Within ωB97X-D3(BJ), TS(ReF6 + Si2Cl6 → Re(SiCl3)F5 + SiCl3F, gas-phase silylation) (doublet reaction channel) is found to have a Re-F distance (breaking bond) of 2.13 Å, a Re-F Mayer bond order (breaking bond) of 0.34, a Si-Si distance (breaking bond) of 2.68 Å, a Si-Si Mayer bond order (breaking bond) of 0.53, a Re-Si distance (forming bond) of 3.09 Å and a Re-Si Mayer bond order (forming bond) of 0.26. the reactant adduct in the vapor-phase ligand-exchange step ReF6 + Al(C2H5)3 → Re(C2H5)F5 + Al(C2H5)2F (spin-1/2 state) was studied in ωB97X-D3(BJ), where its Re-F distance (bond that the reaction breaks) equals 1.88 Å, its Re-F Mayer bond order (bond that the reaction breaks) equals 0.82, its Al-C distance (bond that the reaction breaks) equals 1.97 Å, its Al-C Mayer bond order (bond that the reaction breaks) equals 1.02, its Re-C distance (bond that the reaction forms) equals 4.13 Å and its Re-C Mayer bond order (bond that the reaction forms) equals 0.00. the transition state of the gas-phase ligand exchange ReF6 + AlI3 → ReF5I + AlFI2 (doublet path, step 1 of 2) was studied in ωB97X-D3(BJ), where its Re-F distance (bond that the reaction breaks) equals 1.97 Å, its Re-F Mayer bond order (bond that the reaction breaks) equals 0.58, its Al-I distance (bond that the reaction breaks) equals 2.48 Å, its Al-I Mayer bond order (bond that the reaction breaks) equals 1.01, its Re-I distance (bond that the reaction forms) equals 3.63 Å and its Re-I Mayer bond order (bond that the reaction forms) equals 0.28. Within ωB97X-D3(BJ), the proton-transfer transition state of the gas-phase ligand exchange ReF6 + HN(CH3)2 → Re(N(CH3)2)F5 + HF (doublet reaction channel) is found to have a Re-F distance (breaking bond) of 2.49 Å, a Re-F Mayer bond order (breaking bond) of 0.28, a H-N distance (breaking bond) of 1.40 Å, a H-N Mayer bond order (breaking bond) of 0.27, a Re-N distance (forming bond) of 2.04 Å and a Re-N Mayer bond order (forming bond) of 0.97.